Relaxed structures from a DFT study of interstitial B at the Si core of the basal 90° Shockley partial in SiC (P63mc)

They can include metastable forms and reference structures, such as a clean host or a free molecule. Learned potentials proposed many of the starting structures, and made any amorphous part.

The defect in the dipole's cell (BC448Si448, charge +1), relaxed in r2SCAN:
897
Lattice="19.5527 -20.1928 -1.5565 17.7566 20.1928 1.5522 0 0 12.3107" pbc="T T T"
Si 8.978 -2.386 -0.186
C 8.894 -5.504 -0.068
C 17.567 -17.971 -0.023
Si 19.364 -17.345 -0.015
C 19.448 -15.452 -0.017
Si 15.931 -14.803 -0.022
Si 21.24 -14.824 -0.015
C 15.965 -12.913 -0.019
C 21.281 -12.92 -0.016
Si 14.202 -12.283 -0.025
Si 19.51 -12.289 -0.016
Si 24.853 -12.309 -0.021
C 14.203 -10.41 -0.022
C 19.522 -10.396 -0.014
C 24.868 -10.394 -0.015
Si 12.43 -9.793 -0.026
Si 17.743 -9.769 -0.016
Si 23.088 -9.75 -0.011
Si 28.436 -9.766 -0.019
C 12.415 -7.92 -0.026
C 17.725 -7.875 -0.011
C 23.087 -7.833 -0.005
C 28.449 -7.833 -0.014
Si 8.886 -7.352 -0.044
Si 14.174 -7.285 -0.016
Si 19.494 -7.24 -0.006
Si 24.872 -7.188 -0.005
Si 30.25 -7.231 -0.013
C 14.134 -5.408 -0.008
C 19.442 -5.349 0.002
C 24.855 -5.261 0.002
C 30.288 -5.324 -0.01
Si 10.648 -4.888 -0.021
Si 5.414 -4.811 -0.026
Si 15.878 -4.75 -0.001
Si 21.206 -4.703 0.005
Si 32.108 -4.715 -0.01
Si 26.649 -4.592 -0.012
C 10.656 -3.057 -0.008
C 5.496 -2.925 -0.021
C 15.777 -2.858 0.013
C 21.084 -2.808 0.016
C 32.204 -2.813 -0.009
C 26.65 -2.576 -0.016
Si 13.99 -2.256 0.01
Si 3.797 -2.237 0.008
Si 19.259 -2.195 0.016
Si 30.435 -2.16 -0.022
Si 24.664 -2.075 0.014
C 13.784 -0.368 0.036
C 19.028 -0.311 0.03
C 36 -0.308 -0.001
Si 17.223 0.311 0.03
Si 22.453 0.368 0.041
C 4.059 -0.345 0.07
C 24.222 -0.221 0.062
Si 5.935 0.244 0.121
Si 11.99 0.227 0.075
B 26.918 0.049 1.201
Si 9.406 0.204 1.202
C 8.076 -3.027 1.361
C 8.965 2.095 1.413
C 20.23 -17.981 1.527
C 22.117 -15.465 1.525
C 16.8 -15.437 1.517
Si 18.581 -14.81 1.52
Si 23.918 -14.85 1.519
C 13.321 -12.892 1.515
C 18.621 -12.914 1.522
C 23.953 -12.937 1.52
Si 16.855 -12.284 1.519
Si 22.178 -12.294 1.523
C 11.549 -10.414 1.511
C 16.86 -10.401 1.521
C 22.193 -10.391 1.526
C 27.541 -10.408 1.52
Si 9.774 -9.806 1.508
Si 15.085 -9.779 1.518
Si 20.411 -9.761 1.527
Si 25.763 -9.753 1.525
C 9.768 -7.943 1.502
C 15.066 -7.897 1.521
C 20.398 -7.859 1.532
C 25.768 -7.826 1.532
Si 11.533 -7.326 1.518
Si 16.828 -7.258 1.528
Si 22.174 -7.22 1.535
Si 27.554 -7.189 1.524
C 6.261 -5.455 1.511
C 11.513 -5.466 1.526
C 16.778 -5.373 1.537
C 22.131 -5.321 1.542
C 27.563 -5.253 1.526
Si 8.034 -4.876 1.453
Si 13.245 -4.789 1.531
Si 18.531 -4.726 1.543
Si 23.904 -4.664 1.54
Si 29.401 -4.678 1.529
C 2.896 -2.871 1.538
C 13.171 -2.899 1.547
C 23.796 -2.763 1.544
C 29.475 -2.769 1.531
Si 6.378 -2.357 1.524
Si 11.398 -2.312 1.528
Si 33.132 -2.185 1.535
C 1.349 -0.318 1.547
C 33.336 -0.289 1.527
Si 35.154 0.331 1.534
Si 29.943 0.394 1.52
C 3.352 2.195 1.548
C 30.053 2.276 1.508
C 24.912 2.353 1.538
Si 5.181 2.797 1.542
Si 10.749 2.755 1.517
Si 31.844 2.884 1.519
Si 26.649 2.965 1.491
C 5.246 4.699 1.534
C 10.685 4.658 1.532
C 16.062 4.711 1.547
C 21.383 4.758 1.546
C 26.658 4.823 1.512
C 31.909 4.767 1.525
Si 7.054 5.307 1.508
Si 12.466 5.313 1.541
Si 17.83 5.357 1.546
Si 23.129 5.424 1.544
Si 28.419 5.441 1.512
C 7.076 7.23 1.525
C 12.442 7.223 1.541
C 17.795 7.251 1.542
C 23.111 7.296 1.535
C 28.422 7.308 1.521
Si 10.654 7.849 1.537
Si 16.01 7.868 1.542
Si 21.334 7.896 1.538
Si 26.649 7.917 1.52
C 10.66 9.768 1.541
C 16.008 9.762 1.542
C 21.328 9.77 1.536
C 26.645 9.776 1.522
Si 14.232 10.395 1.543
Si 19.557 10.399 1.539
Si 24.868 10.386 1.528
C 14.258 12.302 1.546
C 19.575 12.288 1.541
C 24.869 12.252 1.527
Si 16.047 12.925 1.545
Si 21.351 12.901 1.537
C 16.105 14.82 1.548
C 21.395 14.782 1.539
Si 17.901 15.448 1.547
C 18.416 -2.832 1.556
Si 16.61 -2.217 1.556
Si 21.936 -2.166 1.555
Si 27.664 -2.18 1.579
C 11.155 -0.423 1.595
C 16.387 -0.332 1.579
C 21.655 -0.289 1.58
Si 3.156 0.303 1.565
Si 14.565 0.283 1.595
Si 19.866 0.331 1.57
Si 25.015 0.492 1.587
C 14.376 2.176 1.557
C 19.707 2.224 1.558
Si 16.145 2.821 1.556
Si 21.443 2.876 1.558
C 18.012 17.345 1.554
Si 16.264 17.989 1.552
C 6.748 -0.522 1.757
C 28.238 -0.303 1.804
C 8.279 -0.527 2.472
Si 8.812 -2.357 2.905
Si 8.886 -7.338 3.036
C 8.883 -5.479 3.015
Si 10.622 -4.832 3.047
C 26.558 -2.719 3.04
Si 7.94 2.718 2.971
C 7.951 4.642 3.026
C 17.575 -17.966 3.056
Si 19.368 -17.341 3.063
C 19.45 -15.448 3.061
Si 15.95 -14.783 3.057
Si 21.24 -14.821 3.062
C 15.976 -12.9 3.059
C 21.282 -12.919 3.062
Si 14.208 -12.278 3.055
Si 19.511 -12.288 3.062
Si 24.854 -12.311 3.057
C 14.207 -10.407 3.056
C 19.522 -10.395 3.065
C 24.868 -10.396 3.063
Si 12.433 -9.797 3.052
Si 17.743 -9.768 3.063
Si 23.085 -9.756 3.067
Si 28.435 -9.763 3.06
C 12.421 -7.929 3.052
C 17.724 -7.875 3.067
C 23.079 -7.844 3.073
C 28.447 -7.829 3.066
Si 14.176 -7.287 3.059
Si 19.494 -7.241 3.072
Si 24.859 -7.201 3.073
Si 30.243 -7.216 3.073
C 14.137 -5.41 3.065
C 19.443 -5.35 3.081
C 24.831 -5.288 3.079
C 30.272 -5.293 3.083
Si 5.415 -4.816 3.06
Si 15.878 -4.749 3.077
Si 21.208 -4.704 3.086
Si 32.097 -4.7 3.073
Si 26.618 -4.643 3.064
C 5.502 -2.939 3.07
C 10.579 -2.938 3.057
C 15.773 -2.856 3.09
C 21.094 -2.809 3.101
C 32.181 -2.795 3.08
Si 3.792 -2.247 3.077
Si 13.98 -2.25 3.092
Si 19.267 -2.197 3.098
Si 24.65 -2.119 3.081
Si 30.407 -2.108 3.089
C 13.695 -0.368 3.149
C 3.975 -0.349 3.108
C 19.05 -0.313 3.113
C 36.013 -0.306 3.07
C 24.285 -0.245 3.124
C 30.723 -0.22 3.095
Si 5.768 0.241 3.144
Si 0.512 0.32 3.089
Si 17.242 0.311 3.109
Si 22.493 0.359 3.111
Si 32.533 0.364 3.082
C 6.067 2.132 3.066
C 11.658 2.118 3.089
C 17.063 2.204 3.094
C 22.34 2.25 3.094
C 32.697 2.252 3.06
C 27.515 2.38 3.067
Si 2.487 2.831 3.088
Si 13.447 2.78 3.095
Si 18.813 2.845 3.094
Si 24.058 2.93 3.093
Si 34.481 2.867 3.066
Si 29.282 2.979 3.057
C 13.373 4.679 3.083
C 18.733 4.731 3.086
C 24.023 4.799 3.077
C 29.29 4.831 3.055
Si 9.756 5.277 3.065
Si 15.151 5.333 3.085
Si 20.489 5.379 3.083
Si 25.774 5.446 3.053
Si 31.065 5.428 3.064
C 9.756 7.206 3.075
C 15.12 7.236 3.082
C 20.458 7.266 3.077
C 25.766 7.31 3.057
Si 7.977 7.861 3.068
Si 13.332 7.855 3.081
Si 18.678 7.88 3.079
Si 23.99 7.911 3.069
Si 29.308 7.917 3.061
C 13.335 9.761 3.082
C 18.673 9.766 3.078
C 23.984 9.774 3.069
Si 11.558 10.408 3.082
Si 16.9 10.397 3.08
Si 22.211 10.395 3.074
C 11.578 12.329 3.088
C 16.924 12.294 3.082
C 22.22 12.273 3.075
Si 13.376 12.94 3.086
Si 18.705 12.917 3.08
Si 23.994 12.871 3.066
C 13.426 14.842 3.09
C 18.761 14.807 3.083
Si 20.546 15.428 3.081
Si 15.235 15.461 3.088
C 15.34 17.361 3.092
Si 18.92 17.978 3.092
Si 11.817 0.218 3.191
Si 27.563 0.564 3.207
Si 8.341 0.213 4.293
C 8.062 -3.006 4.494
C 8.793 2.081 4.503
C 20.228 -17.978 4.603
Si 22.037 -17.358 4.608
C 22.116 -15.463 4.601
C 16.805 -15.436 4.597
Si 18.584 -14.809 4.602
Si 23.917 -14.848 4.595
C 13.324 -12.886 4.594
C 18.622 -12.913 4.602
C 23.952 -12.936 4.596
Si 16.856 -12.283 4.6
Si 22.178 -12.294 4.601
C 11.549 -10.412 4.59
C 16.86 -10.4 4.602
C 22.192 -10.393 4.605
C 27.54 -10.408 4.597
Si 9.774 -9.805 4.582
Si 15.085 -9.778 4.598
Si 20.41 -9.761 4.606
Si 25.762 -9.754 4.603
C 9.768 -7.944 4.574
C 15.065 -7.894 4.601
C 20.397 -7.859 4.611
C 25.765 -7.828 4.61
Si 11.531 -7.323 4.582
Si 16.827 -7.259 4.607
Si 22.174 -7.222 4.614
Si 27.551 -7.187 4.608
C 6.262 -5.46 4.592
C 11.511 -5.46 4.58
C 16.777 -5.373 4.615
C 22.133 -5.322 4.623
C 27.544 -5.252 4.612
Si 8.025 -4.867 4.552
Si 13.252 -4.8 4.605
Si 18.531 -4.727 4.621
Si 23.909 -4.668 4.629
Si 29.35 -4.616 4.61
C 2.899 -2.865 4.618
C 13.184 -2.921 4.619
C 18.416 -2.835 4.633
C 23.819 -2.758 4.649
C 29.346 -2.627 4.611
Si 11.418 -2.365 4.628
Si 6.381 -2.298 4.606
Si 16.612 -2.219 4.63
Si 21.955 -2.17 4.644
Si 33.15 -2.18 4.606
Si 27.383 -2.099 4.608
C 1.363 -0.317 4.639
C 16.4 -0.334 4.64
C 26.803 -0.27 4.606
C 33.387 -0.288 4.6
Si 14.59 0.285 4.649
Si 35.177 0.334 4.608
C 3.366 2.19 4.632
C 14.391 2.178 4.629
C 19.715 2.222 4.634
C 24.951 2.297 4.625
C 30.146 2.398 4.597
Si 10.679 2.683 4.601
Si 5.201 2.783 4.626
Si 16.152 2.824 4.63
Si 21.454 2.87 4.631
Si 31.901 2.938 4.602
Si 26.651 3.01 4.598
C 10.651 4.618 4.611
C 5.253 4.689 4.614
C 16.065 4.713 4.623
C 21.386 4.754 4.62
C 31.939 4.807 4.605
C 26.653 4.852 4.592
Si 7.061 5.294 4.587
Si 12.448 5.293 4.618
Si 17.831 5.358 4.622
Si 23.133 5.417 4.611
Si 28.422 5.457 4.597
C 7.079 7.223 4.603
C 12.434 7.212 4.618
C 17.795 7.252 4.619
C 23.112 7.291 4.607
C 28.423 7.318 4.601
Si 10.651 7.85 4.614
Si 16.011 7.868 4.619
Si 21.335 7.894 4.613
Si 26.648 7.92 4.596
C 10.658 9.768 4.618
C 16.009 9.762 4.619
C 21.328 9.77 4.613
C 26.644 9.777 4.598
Si 14.233 10.397 4.619
Si 19.558 10.398 4.616
Si 24.869 10.391 4.605
C 14.259 12.303 4.621
C 19.575 12.287 4.618
C 24.87 12.259 4.604
Si 16.048 12.925 4.621
Si 21.35 12.9 4.615
C 16.107 14.82 4.623
C 21.394 14.78 4.617
Si 17.903 15.449 4.623
C 18.016 17.347 4.63
Si 16.269 17.991 4.628
C 6.595 -0.402 4.686
C 21.714 -0.288 4.669
Si 3.183 0.299 4.665
Si 19.893 0.331 4.653
Si 25.077 0.405 4.677
Si 29.99 0.549 4.666
C 11.025 -0.536 4.838
C 9.484 -0.555 5.514
Si 27.849 0.577 5.851
Si 8.977 -2.387 5.97
C 17.578 -17.97 6.139
Si 19.371 -17.343 6.144
C 19.451 -15.45 6.141
Si 15.937 -14.799 6.134
Si 21.242 -14.823 6.142
C 15.968 -12.91 6.136
C 21.282 -12.92 6.141
Si 14.205 -12.279 6.135
Si 19.511 -12.289 6.142
Si 24.853 -12.309 6.135
C 14.204 -10.406 6.136
C 19.522 -10.396 6.144
C 24.867 -10.395 6.142
Si 12.43 -9.792 6.13
Si 17.743 -9.769 6.143
Si 23.086 -9.754 6.145
Si 28.436 -9.765 6.138
C 12.414 -7.919 6.129
C 17.724 -7.875 6.146
C 28.448 -7.832 6.143
Si 8.886 -7.351 6.112
Si 14.174 -7.285 6.14
Si 30.244 -7.216 6.135
C 8.894 -5.503 6.088
C 14.134 -5.409 6.148
C 30.276 -5.295 6.13
Si 10.648 -4.888 6.134
Si 5.414 -4.81 6.13
Si 32.103 -4.706 6.139
C 10.656 -3.057 6.147
C 5.496 -2.925 6.134
C 32.198 -2.806 6.134
Si 30.43 -2.118 6.135
C 30.817 -0.244 6.137
Si 32.581 0.359 6.14
C 11.685 2.119 6.144
C 32.713 2.251 6.141
C 27.526 2.386 6.101
Si 7.95 2.722 6.09
Si 29.284 3.003 6.134
C 7.955 4.645 6.125
C 24.022 4.805 6.142
C 29.296 4.851 6.142
Si 9.756 5.28 6.145
Si 31.07 5.436 6.143
Si 25.769 5.463 6.13
C 25.763 7.322 6.135
Si 7.977 7.862 6.145
Si 23.988 7.916 6.141
Si 29.31 7.92 6.142
C 23.983 9.778 6.143
Si 23.994 12.869 6.145
C 23.081 -7.842 6.152
Si 19.494 -7.241 6.151
Si 24.863 -7.198 6.153
C 19.442 -5.351 6.159
C 24.839 -5.284 6.165
Si 15.878 -4.751 6.155
Si 21.207 -4.705 6.164
Si 26.63 -4.63 6.169
C 15.776 -2.86 6.168
C 21.091 -2.811 6.177
C 26.58 -2.701 6.192
Si 13.99 -2.256 6.165
Si 3.797 -2.237 6.163
Si 19.265 -2.199 6.173
Si 24.687 -2.111 6.212
C 13.782 -0.369 6.191
C 4.058 -0.344 6.225
C 19.043 -0.315 6.182
C 36.015 -0.306 6.151
Si 11.989 0.227 6.23
Si 0.505 0.322 6.166
Si 17.231 0.31 6.183
Si 22.548 0.366 6.218
C 6.097 2.141 6.182
C 17.059 2.203 6.171
C 22.346 2.252 6.17
Si 13.459 2.792 6.158
Si 18.811 2.844 6.169
Si 24.06 2.933 6.157
Si 34.49 2.868 6.15
C 13.377 4.686 6.158
C 18.732 4.731 6.161
Si 15.154 5.337 6.16
Si 20.488 5.379 6.156
C 9.757 7.208 6.152
C 15.121 7.238 6.158
C 20.458 7.266 6.152
Si 13.332 7.855 6.156
Si 18.678 7.88 6.156
C 13.335 9.76 6.156
C 18.673 9.766 6.156
Si 11.558 10.407 6.157
Si 16.9 10.397 6.157
Si 22.21 10.396 6.151
C 11.581 12.326 6.159
C 16.925 12.294 6.159
C 22.22 12.274 6.152
Si 13.378 12.94 6.159
Si 18.705 12.918 6.157
C 13.43 14.84 6.16
C 18.762 14.808 6.16
Si 20.547 15.431 6.159
Si 15.239 15.459 6.162
C 15.35 17.358 6.164
Si 18.924 17.979 6.172
C 24.397 -0.227 6.28
Si 5.934 0.244 6.277
Si 9.405 0.204 7.357
C 8.076 -3.027 7.517
C 28.214 -0.231 7.46
Si 8.034 -4.876 7.609
Si 27.695 -2.085 7.634
C 8.965 2.095 7.569
Si 26.647 3.009 7.645
C 20.231 -17.982 7.686
C 22.117 -15.465 7.682
C 16.796 -15.444 7.674
Si 23.918 -14.85 7.676
Si 18.578 -14.813 7.678
C 13.318 -12.9 7.669
C 18.619 -12.916 7.679
C 23.953 -12.937 7.676
Si 16.852 -12.289 7.677
Si 22.178 -12.294 7.68
C 11.549 -10.413 7.669
C 16.859 -10.405 7.68
C 22.194 -10.391 7.684
C 27.541 -10.409 7.676
Si 9.773 -9.806 7.664
Si 15.085 -9.781 7.676
Si 20.411 -9.761 7.684
Si 25.764 -9.753 7.682
C 9.767 -7.943 7.657
C 15.066 -7.898 7.678
C 20.398 -7.859 7.689
C 25.769 -7.827 7.689
Si 11.532 -7.326 7.675
Si 16.827 -7.259 7.685
Si 22.175 -7.22 7.692
Si 27.557 -7.188 7.688
C 6.261 -5.454 7.667
C 11.513 -5.466 7.682
C 16.777 -5.373 7.693
C 22.132 -5.321 7.701
C 27.57 -5.259 7.692
Si 13.245 -4.789 7.686
Si 18.53 -4.727 7.699
Si 23.907 -4.663 7.708
Si 29.404 -4.67 7.684
C 2.896 -2.871 7.694
C 13.17 -2.899 7.702
C 18.414 -2.833 7.71
C 23.803 -2.761 7.731
C 29.482 -2.77 7.679
Si 6.377 -2.357 7.679
Si 11.398 -2.312 7.683
Si 16.609 -2.218 7.71
Si 21.947 -2.169 7.72
Si 33.151 -2.187 7.678
C 1.349 -0.317 7.705
C 16.386 -0.333 7.729
C 21.688 -0.289 7.727
C 33.389 -0.294 7.686
Si 3.156 0.303 7.721
Si 14.564 0.283 7.747
Si 19.882 0.332 7.716
Si 35.18 0.33 7.693
Si 29.981 0.384 7.654
C 3.352 2.195 7.704
C 14.376 2.176 7.711
C 19.71 2.223 7.705
C 30.083 2.281 7.662
C 24.911 2.38 7.709
Si 5.181 2.797 7.698
Si 10.749 2.755 7.673
Si 16.145 2.821 7.708
Si 21.445 2.875 7.701
Si 31.86 2.889 7.676
C 5.246 4.699 7.689
C 10.684 4.658 7.687
C 16.062 4.711 7.701
C 21.383 4.758 7.692
C 31.917 4.773 7.68
C 26.653 4.859 7.657
Si 7.054 5.308 7.663
Si 12.466 5.313 7.696
Si 17.83 5.357 7.699
Si 23.126 5.43 7.677
Si 28.419 5.461 7.677
C 7.076 7.23 7.681
C 12.442 7.223 7.696
C 17.795 7.251 7.696
C 23.109 7.3 7.678
C 28.422 7.322 7.681
Si 10.653 7.849 7.692
Si 16.011 7.868 7.697
Si 21.333 7.898 7.688
Si 26.648 7.926 7.674
C 10.659 9.767 7.694
C 16.009 9.762 7.696
C 21.327 9.772 7.69
C 26.644 9.782 7.675
Si 14.232 10.395 7.696
Si 19.557 10.399 7.694
Si 24.867 10.389 7.683
C 14.259 12.302 7.696
C 19.575 12.288 7.696
C 24.868 12.254 7.682
Si 16.048 12.924 7.697
Si 21.35 12.902 7.692
C 16.108 14.818 7.699
C 21.395 14.782 7.694
Si 17.903 15.447 7.7
C 18.017 17.344 7.706
Si 16.272 17.99 7.703
C 11.154 -0.423 7.75
C 6.747 -0.522 7.913
Si 25.117 0.533 7.887
C 8.279 -0.527 8.627
Si 27.317 0.526 8.893
Si 8.812 -2.358 9.06
Si 7.94 2.718 9.127
C 17.565 -17.973 9.214
Si 19.362 -17.345 9.22
C 19.446 -15.452 9.217
Si 15.929 -14.807 9.211
Si 21.237 -14.823 9.219
C 15.964 -12.917 9.214
C 21.28 -12.92 9.218
Si 14.201 -12.288 9.21
Si 19.508 -12.29 9.219
Si 24.855 -12.311 9.213
C 14.205 -10.414 9.213
C 19.521 -10.396 9.221
C 24.87 -10.395 9.22
Si 12.432 -9.798 9.209
Si 17.743 -9.77 9.219
Si 23.089 -9.751 9.222
Si 28.436 -9.765 9.217
C 12.421 -7.93 9.208
C 17.724 -7.876 9.224
C 23.088 -7.835 9.229
C 28.451 -7.834 9.223
Si 8.886 -7.339 9.192
Si 14.176 -7.287 9.215
Si 19.494 -7.241 9.228
Si 24.871 -7.187 9.228
Si 30.251 -7.23 9.22
C 8.882 -5.48 9.171
C 14.137 -5.41 9.221
C 19.442 -5.35 9.237
C 24.855 -5.264 9.237
C 30.292 -5.325 9.222
Si 5.414 -4.816 9.216
Si 10.622 -4.832 9.203
Si 15.877 -4.748 9.232
Si 21.206 -4.703 9.241
Si 32.112 -4.718 9.22
Si 26.65 -4.589 9.217
C 5.501 -2.939 9.226
C 10.578 -2.938 9.213
C 15.772 -2.855 9.244
C 32.219 -2.819 9.219
C 26.642 -2.604 9.202
Si 3.791 -2.247 9.234
Si 13.98 -2.249 9.247
Si 19.263 -2.196 9.249
Si 30.455 -2.161 9.212
C 30.754 -0.273 9.196
C 36.017 -0.308 9.237
Si 32.541 0.346 9.213
C 6.067 2.132 9.222
C 11.658 2.118 9.244
C 17.061 2.204 9.246
C 32.691 2.236 9.216
C 22.317 2.26 9.242
C 27.482 2.376 9.165
Si 2.487 2.831 9.246
Si 13.447 2.78 9.249
Si 18.812 2.847 9.244
Si 29.243 2.941 9.196
Si 34.475 2.86 9.225
Si 24.012 2.99 9.225
C 7.952 4.642 9.181
C 13.373 4.679 9.238
C 18.734 4.733 9.238
C 24.004 4.843 9.217
C 29.284 4.81 9.209
Si 9.756 5.277 9.221
Si 15.152 5.333 9.24
Si 20.49 5.382 9.233
Si 31.054 5.414 9.217
Si 25.763 5.47 9.197
C 9.757 7.206 9.23
C 15.121 7.236 9.237
C 20.46 7.268 9.23
C 25.762 7.327 9.21
Si 7.978 7.861 9.223
Si 13.333 7.855 9.236
Si 18.679 7.881 9.234
Si 23.985 7.916 9.22
Si 29.309 7.919 9.22
C 13.335 9.76 9.236
C 18.672 9.766 9.233
C 23.981 9.778 9.222
Si 11.558 10.408 9.232
Si 16.9 10.397 9.235
Si 22.209 10.397 9.228
C 11.58 12.328 9.231
C 16.924 12.294 9.236
C 22.219 12.275 9.23
Si 13.378 12.937 9.234
Si 18.704 12.918 9.235
Si 23.993 12.871 9.222
C 13.431 14.837 9.234
C 18.761 14.807 9.238
Si 20.546 15.428 9.236
Si 15.24 15.458 9.237
C 15.353 17.356 9.239
Si 18.921 17.978 9.247
C 21.087 -2.808 9.253
Si 24.681 -2.084 9.262
C 13.695 -0.368 9.303
C 3.974 -0.349 9.264
C 19.043 -0.311 9.253
C 24.253 -0.228 9.33
Si 5.768 0.241 9.301
Si 11.818 0.218 9.346
Si 0.514 0.319 9.251
Si 17.239 0.312 9.255
Si 22.474 0.367 9.279
Si 8.341 0.213 10.449
C 28.124 -0.23 10.469
C 8.062 -3.007 10.65
C 13.316 -12.906 10.748
C 11.549 -10.417 10.746
Si 9.774 -9.809 10.739
C 9.768 -7.946 10.73
Si 11.531 -7.324 10.738
C 6.262 -5.461 10.748
C 11.511 -5.46 10.735
Si 8.025 -4.867 10.707
Si 27.69 -2.067 10.708
Si 29.89 0.381 10.693
C 8.794 2.081 10.658
C 30.062 2.263 10.729
Si 31.839 2.877 10.748
Si 26.603 3.034 10.694
C 26.642 4.871 10.73
Si 7.062 5.294 10.743
Si 28.417 5.445 10.747
C 20.225 -17.981 10.758
Si 22.035 -17.36 10.763
C 22.115 -15.464 10.756
C 16.791 -15.446 10.751
Si 18.576 -14.815 10.755
Si 23.917 -14.849 10.75
C 18.617 -12.918 10.756
C 23.952 -12.936 10.751
Si 16.85 -12.29 10.753
Si 22.178 -12.293 10.756
C 16.858 -10.405 10.756
C 22.194 -10.389 10.76
C 27.541 -10.41 10.753
Si 15.084 -9.781 10.752
Si 20.412 -9.759 10.76
Si 25.764 -9.752 10.758
C 15.065 -7.896 10.756
C 20.4 -7.857 10.766
C 25.771 -7.822 10.765
Si 16.827 -7.258 10.762
Si 22.177 -7.217 10.768
Si 27.555 -7.181 10.76
C 16.776 -5.373 10.77
C 22.137 -5.317 10.777
C 27.566 -5.236 10.76
Si 13.252 -4.8 10.76
Si 18.529 -4.726 10.776
Si 23.914 -4.656 10.777
Si 29.403 -4.671 10.759
C 2.898 -2.865 10.775
C 13.185 -2.92 10.774
C 18.413 -2.832 10.786
C 23.815 -2.756 10.792
C 29.477 -2.769 10.753
Si 11.418 -2.365 10.783
Si 6.381 -2.298 10.762
Si 16.61 -2.217 10.784
Si 21.942 -2.162 10.792
Si 33.148 -2.192 10.761
C 6.596 -0.402 10.842
C 1.363 -0.318 10.799
C 16.399 -0.332 10.792
C 21.649 -0.284 10.809
C 33.356 -0.297 10.761
Si 3.183 0.298 10.823
Si 14.59 0.285 10.803
Si 19.86 0.333 10.799
Si 35.159 0.329 10.769
C 3.366 2.189 10.788
C 14.391 2.178 10.784
C 19.702 2.225 10.788
C 24.848 2.435 10.764
Si 10.68 2.683 10.756
Si 5.201 2.783 10.782
Si 16.152 2.824 10.784
Si 21.439 2.879 10.785
C 10.652 4.618 10.767
C 5.253 4.688 10.77
C 16.067 4.713 10.778
C 21.382 4.761 10.775
C 31.908 4.762 10.756
Si 12.449 5.293 10.773
Si 17.833 5.358 10.777
Si 23.126 5.433 10.767
C 7.079 7.223 10.759
C 12.435 7.212 10.773
C 17.797 7.252 10.774
C 23.11 7.302 10.764
C 28.423 7.311 10.755
Si 10.652 7.85 10.769
Si 16.012 7.868 10.774
Si 21.333 7.898 10.769
Si 26.648 7.917 10.753
C 10.66 9.768 10.771
C 16.009 9.762 10.774
C 21.326 9.772 10.768
C 26.644 9.775 10.755
Si 14.233 10.396 10.774
Si 19.556 10.399 10.772
Si 24.868 10.389 10.76
C 14.259 12.302 10.775
C 19.574 12.288 10.774
C 24.87 12.257 10.759
Si 16.048 12.924 10.775
Si 21.349 12.9 10.771
C 16.107 14.819 10.777
C 21.394 14.78 10.773
Si 17.903 15.448 10.778
C 18.017 17.346 10.785
Si 16.27 17.988 10.783
Si 24.959 0.577 10.854
C 11.026 -0.536 10.994
C 9.485 -0.555 11.669
Si 27.079 0.6 11.682
C 27.461 2.371 12.211
Si 7.951 2.722 12.246
C 30.679 -0.267 12.268
Si 0.497 0.321 12.323
Si 32.505 0.347 12.287
C 6.098 2.141 12.338
C 11.685 2.119 12.3
C 17.056 2.204 12.329
C 32.676 2.235 12.292
C 22.318 2.26 12.33
Si 13.46 2.792 12.314
Si 18.809 2.846 12.327
Si 29.231 2.921 12.259
Si 34.467 2.858 12.301
Si 24.019 2.977 12.319
C 7.955 4.645 12.28
C 13.378 4.686 12.314
C 18.732 4.732 12.319
C 24.009 4.832 12.314
C 29.278 4.795 12.284
Si 9.757 5.28 12.3
Si 15.155 5.336 12.315
Si 20.489 5.381 12.316
Si 31.049 5.407 12.294
Si 25.77 5.452 12.29
C 9.758 7.209 12.307
C 15.123 7.237 12.313
C 20.459 7.268 12.31
C 25.765 7.314 12.295
Si 7.978 7.861 12.301
Si 13.334 7.854 12.311
Si 18.679 7.88 12.313
Si 23.988 7.911 12.303
Si 29.307 7.913 12.295
C 13.337 9.758 12.312
C 18.672 9.766 12.312
C 23.984 9.774 12.301
Si 11.56 10.403 12.312
Si 16.899 10.397 12.313
Si 22.211 10.395 12.307
C 11.584 12.319 12.315
C 16.923 12.295 12.315
C 22.22 12.272 12.308
Si 13.379 12.935 12.316
Si 18.704 12.918 12.314
Si 23.994 12.868 12.301
C 13.433 14.834 12.318
C 18.76 14.808 12.317
Si 20.546 15.431 12.315
Si 15.24 15.457 12.318
C 15.351 17.356 12.322
Si 18.922 17.979 12.329
